crystal; space group; system; method; remark; result
Al₃Ir₂Fe; P4/mmm, no. 123; -; AM05; -; "degree of spin polarisation around E_F -18.58 %; highest spin magnetic moment among all atomic sites 0.117 Bohr magnetons"
IrRbCsCl₄Br₂; I4̄m2, no. 119; -; DFT-PBEsol; -; "degree of spin polarisation around E_F -64.31 %; highest spin magnetic moment among all atomic sites 0.523 Bohr magnetons"
Fe₆TiGe₄Si₂; P6/mmm, no. 191; -; hybrid DFT (HSE06); -; degree of spin polarisation around E_F 3.72 %
Ti₅Co₆Nb; Cmmm, no. 65; at p = 8 GPa; DFT-PBEsol; -; "degree of spin polarisation around E_F 5.52 %; highest spin magnetic moment among all atomic sites 0.646 Bohr magnetons"
In₂AlMnCa; P4/mmm, no. 123; using the BaMnAlIn₂ cell parameters; DFT-PBEsol; doubtful: the run may have ended in a false, metastable or unconverged electronic or spin state; degree of spin polarisation around E_F 19.07 %
V3S2Se4; P3m1; on the lattice of Mo3S2Se4; HSE06+D3(BJ); doubtful; degree of spin polarisation around E_F 93.81 %
K3NiO2; P42/mnm; -1% biaxial strain in the (110) plane; DFT-PBEsol; -; "degree of spin polarisation around E_F -98.14 %; highest spin magnetic moment among all atomic sites 0.754 Bohr magnetons; strain energy E_s 1.095 meV/atom; average of the two in-plane principal stresses (tension taken as positive) -0.751 GPa"
Rb2MoWCl12; R-3m; -; DFT (r2SCAN); -; "degree of spin polarisation around E_F 87.03 %; highest spin magnetic moment among all atomic sites 1.271 Bohr magnetons"
SnCrSrCdO₆; F4̄3m, no. 216; -; DFT-PBEsol; -; "degree of spin polarisation around E_F 95.65 %; highest spin magnetic moment among all atomic sites 1.828 Bohr magnetons"
Ba2RuPbS6; P4/mmm; at 1 GPa; DFT-PBEsol; doubtful; degree of spin polarisation around E_F -40.57 %
Cr₂LaSi₂; I4/mmm, no. 139; -; hybrid DFT (HSE06); "not the ground state; doubtful"; degree of spin polarisation around E_F -24.27 %
HFeOSe; Pm, no. 6; biaxially strained by -3% in the (010) plane; DFT (r2SCAN); doubtful; degree of spin polarisation around E_F 13.06 %
Pt₆Pd₂Ru; Immm, no. 71; -; DFT-PBEsol; -; degree of spin polarisation around E_F 0.78 %
Nb3CrN4; R-3m; -; DFT-PBEsol; -; degree of spin polarisation around E_F 4.08 %
Ga₂Co₂Se₅; P3̄m1, no. 164; at p = 1.5 GPa; optB88-vdW; -; "degree of spin polarisation around E_F 56.36 %; highest spin magnetic moment among all atomic sites 1.010 Bohr magnetons"
Fe₂MnTa₃; P4/mmm, no. 123; -; DFT (r2SCAN); -; "degree of spin polarisation around E_F 52.33 %; G_VRH 95.67 GPa; Young's modulus (Voigt–Reuss–Hill average) 251.0 GPa; stiffness matrix element C11 390.2 GPa; stiffness matrix element C12 132.5 GPa; stiffness matrix element C13 150.6 GPa"
Sn₃V₂S₆Se₄; P3m1, no. 156; [112̄0] axis strained uniaxially by +2%; r2SCAN+D3(BJ); -; "degree of spin polarisation around E_F 64.30 %; highest spin magnetic moment among all atomic sites 1.365 Bohr magnetons; strain energy E_s -1.629 meV/atom; σ_uniaxial (tensile > 0) 1.054 GPa"
NiCo₄Pd₃; Pm, no. 6; -; DFT-PBEsol; -; "degree of spin polarisation around E_F -72.23 %; highest spin magnetic moment among all atomic sites 1.949 Bohr magnetons"
MoTiVS₆; P3m1, no. 156; -; HSE06+D3(BJ); -; "degree of spin polarisation around E_F 11.36 %; highest spin magnetic moment among all atomic sites 1.051 Bohr magnetons"
Rh4Co4Hg4Al3Ga; P-43m; -; DFT (r2SCAN); -; "degree of spin polarisation around E_F -25.99 %; highest spin magnetic moment among all atomic sites 1.565 Bohr magnetons"
WUB₄; Cmmm, no. 65; -; DFT-PBEsol; -; "degree of spin polarisation around E_F 9.59 %; highest spin magnetic moment among all atomic sites 0.455 Bohr magnetons"
HgV; P2₁/m, no. 11; using the VAu cell parameters; DFT (r2SCAN); -; "degree of spin polarisation around E_F -3.68 %; highest spin magnetic moment among all atomic sites 0.288 Bohr magnetons"
FePb4; P4/mcc; -; WC; -; "degree of spin polarisation around E_F -28.96 %; highest spin magnetic moment among all atomic sites 2.461 Bohr magnetons"
ReRbF₆; R3̄m, no. 166; -; optB86b-vdW; -; "degree of spin polarisation around E_F 100 %; highest spin magnetic moment among all atomic sites 1.597 Bohr magnetons"